- Pmn21 TaIrTe4(001) on P-4m2 CdZnTe2(100) [zincblende (110)]: r²SCAN+rVV10 (remark: this method failed a lab check: work of separation) interfacial work of separation 0.22 J m⁻²
- ScZn/α-Ga2O3 (0001) metal-semiconductor junction: r²SCAN with HSE06 band edges (remark: this method failed its lab check) electron Schottky barrier -0.15 eV, hole Schottky barrier 4.78 eV
- crystalline Mo3TaN4 on HfO2, interfacial oxygen 2 nm⁻²: r²SCAN (remark: a learned potential made the glass) work function of the separated electrode 4.806 eV, work per unit area to separate the interface without relaxation 3.480 J m⁻²
- Fm-3m LaMg3(111) on R-3 CaSnF6(01-12): r²SCAN+rVV10 with HSE06 band edges (remark: this method failed a lab check: a barrier's change between two metals on one substrate) electron Schottky barrier 0.50 eV, hole Schottky barrier 7.47 eV